crystal	symmetry	case	method	remark	γ_surf [J m-2]
(011) wurtz-kesterite SnZnLi2S4 surface	-	-	r2SCAN	-	0.38
(01-12) In3Ag3Mg surface	R-3, rhombohedral	-	r2SCAN	-	0.77
(11-26) In4CdP4Se surface	R3m, rhombohedral	-	r2SCAN+rVV10	-	0.88
Cu2ZnSiTe2Se2	C2	(11-1) surface	r2SCAN	-	0.36
(010) HgMg2Se3 surface	Cmc21, orthorhombic	-	r2SCAN	-	0.37
(100) AlGd3O surface	P4/mbm, tetragonal	-	r2SCAN	-	1.02
(011) TiK2HF7 surface	P21/m, monoclinic	-	r2SCAN+U+rVV10	-	0.29
(311) C15 V2Ta surface	Fd-3m, cubic	-	r2SCAN	-	2.85
(201) SrGe2O5 surface	Pbam, orthorhombic	-	r2SCAN	-	0.86
(11-1) NbO2F surface	Cc, monoclinic	another cut	r2SCAN	may be polar	1.65
AgCuCdSiTe4	I-4	(101) surface	r2SCAN	-	0.36
La3PbC	Pm-3m	(310) surface	r2SCAN	perhaps lowered by a distortion	0.89